DFT results

| Compound | Space group | Functional | E_f [eV/atom] |
|---|---|---|---|
| hexagonal Tc2N | #194 | rev-vdW-DF2 | -0.23 |
| cubic Ba12In3O4 | #204 | r²SCAN+rVV10 | -1.41 |
| tetragonal Mg3Hg2Se5 | #119 | r²SCAN+rVV10 | -0.95 |
| orthorhombic Zr4Al2S | #38 | r²SCAN+rVV10 | -0.74 |